First-principles data

| Crystal | Case | Theory | Remark | Result |
|---|---|---|---|---|
| ion-pair production in the gas phase (e + TaH₂Cl₂ → TaH₂Cl⁺ + Cl⁻ + e) | - | B2GP-PLYP-D3(BJ)//ωB97X-D3(BJ) | not checked against measurements | 0 K thermochemical threshold energy 9.27 eV |
| SiO₂ (amorphous, Si:OH = 6:1, model formula Si₃₆O₇₅H₆) | reaction Si-O + NH3 → Si-NH2 + H-O of one molecule with one Si-O bond, one scissile bond of 1.63 Å selected for a low-lying transition state, with 4 O around the target Si and 2 Si around the leaving O, whose other bond is at 138° to it | r²SCAN on r²SCAN+rVV10 geometries | the same calculation in r2SCAN+rVV10 missed its lab check on reaction energies; the glass is a bond-switching model | energy change on reaction, starting from the free gas and the gas-free glass (negative when favoured) 0.21 eV |
| bare GaAs(111)B surface in its (2×2) phase | reaction Al(CH3)3(g) → Al(CH3)2* + CH3* (dissociative adsorption) at two atoms of one trimer (bare As and bare As), 1.66 nm² supercell | transition-state theory on r²SCAN+rVV10 | this method missed its lab check on barriers | common logarithm of the barrier-crossing frequency per free site, in s⁻¹, from the gas at 1 Torr and 400 °C -6.4; common logarithm of the barrier-crossing frequency per free site, in s⁻¹, from the gas at 1 Torr and 550 °C -5.1; common logarithm of the barrier-crossing frequency per free site, in s⁻¹, from the gas at 1 Torr and 700 °C -4.2; log10 of the rate constant in s⁻¹ from the adsorbed state at 400 °C 1.3; log10 of the rate constant in s⁻¹ from the adsorbed state at 550 °C 3.3; log10 of the rate constant in s⁻¹ from the adsorbed state at 700 °C 4.7 |
| ion-pair production in the gas phase (e + IrOCl → IrO⁺ + Cl⁻ + e) | - | CCSD(T)//ωB97X-D3(BJ) | not checked against measurements; some of this molecule's thresholds have a large triples correction; spin-contaminated | 0 K thermochemical threshold energy 10.06 eV |
| gas-phase reaction SbEt3 + HF → SbEt2F + C2H6 | - | r²SCAN-D4//PBE0-D3(BJ) | not checked against measurements | enthalpy change of the reaction at 298 K -89.8 kJ mol⁻¹ |
| a-Ga₂O₃ with interstitial H | site average | DD-PBE0 + transition-state theory with r²SCAN prefactors | a learned potential made the glass; not checked against measurements | common logarithm of the jump frequency in s⁻¹, lowest-barrier step from H on a metal to a hydroxyl group, charge -1, 100 °C -4.9; common logarithm of the jump frequency in s⁻¹, lowest-barrier step from H on a metal to a hydroxyl group, charge -1, 250 °C 0.3; common logarithm of the jump frequency in s⁻¹, lowest-barrier step from H on a metal to a hydroxyl group, charge -1, 400 °C 3.3 |
| fluorinated wurtzite ZnO(0001), with 5.6 bridging F per nm² | etch step *ZnF2 + HCl(g) → *ZnF2-Cl + H (on 1 F) (HCl splitting its H-Cl bond), cell area 1.08 nm² | HSE06-D3(BJ)//r²SCAN+rVV10 | the polar slab has an unscreened field | calculated band gap of the thin slab before the reaction step, including surface states 2.91 eV; highest occupied orbital energy of the initial slab on the absolute vacuum scale -7.64 eV; LUMO level of the slab before the etch step (E_vac = 0) -4.73 eV |
| α-quartz SiO₂ | P–B complex (P_Si–B_Si), charge -1, spin 1/2, about C1 symmetry, nucleus: P with 4 O at 1.60 to 1.75 Å, part of the defect and with the most spin | HSE06 hybrid DFT | this charge is never the stable one; the isotropic part lacks core polarization | A_iso(³¹P) 3109 MHz; dipolar ³¹P hyperfine coupling T (A∥ = A_iso + 2T) 131 MHz |
| O vacancy in low-density a-InGaZnO₄ (density 4.75 g/cm³) | averaged over the O sites of 2 In + 2 Zn type | r2SCAN meta-GGA | a learned potential made the glass; not checked against measurements | energy referenced to the average over O sites, charge +2 -0.39 eV |
| hydroxylated monoclinic HfO2(-111), with 2.3 terminal OH and 2.3 bridging OH per nm² | reaction O-H* + Ti(OiPr)4 → O-Ti(OiPr)3* + iPrOH (first ligand exchange), 1.31 nm² cell | HSE06-D3(BJ)//r²SCAN+rVV10 | r2SCAN+rVV10 missed its lab check on barriers | E_a (relative to the adsorbed state) 0.76 eV; E_TS − E(separated reactants) -2.73 eV; reverse activation energy from the adsorbed products 0.14 eV |
| gas-phase reaction SiMe3(OMe) + HF → SiMe3F + MeOH | - | r²SCAN-D4//PBE0-D3(BJ) | not checked against measurements | enthalpy change of the reaction at 298 K -48.6 kJ mol⁻¹ |
| an extra Al atom in amorphous MgSiO3 | charge +3, Fermi level at mid-gap, mean over cells' lowest sites | r2SCAN meta-GGA | not checked against measurements; a learned potential made the glass | heat of solution relative to bulk Al -2.38 eV; dissolution energy with respect to a free Al atom -5.97 eV |
| the gas-phase reaction AlMe3(NCMe) → AlMe3 + MeCN | NCMe: acetonitrile | ωB97M(2)//PBE0-D3(BJ) | this method missed its lab check | bond dissociation enthalpy at 298 K 69.2 kJ mol⁻¹ |
| gas-phase DI process e⁻ + Bi(OH)₂ → 2e⁻ + Bi(OH)⁺ + OH | - | B2GP-PLYP-D3(BJ)//ωB97X-D3(BJ) | not checked against measurements | 0 K thermochemical threshold energy 10.47 eV |
| Si on C's site near the interface of SiO2 on the polar faces of 4H-SiC | 3.0 Å into the 4H-SiC from interface 2, the C face, (000-1), of 4H-SiC against SiO2, at a site bonded to 4 Si | HSE06 hybrid DFT | one site in one model | total spin magnetic moment (q = +2) 0.00 μB; Si–C bond length, the shortest bond of the Si atom, in charge state +2 1.9 angstrom; IAO partial charge on Si (charge state +2) 0.36 e |
| CHCHCHC(ads) → CHCHCC(ads) + H(ads) on Al-terminated Al₃Ti(110) | - | harmonic transition-state theory on r²SCAN+rVV10//rev-vdW-DF2 | the same calculation in rev-vdW-DF2 missed its lab check on barriers | log10 k_fwd (s⁻¹) at 200 °C 3.8; log10 k_fwd (s⁻¹) at 300 °C 5.4; log10 k_fwd (s⁻¹) at 400 °C 6.6; log10 of the reverse reaction rate per site in s⁻¹ at unit coverages and 300 °C 9.7 |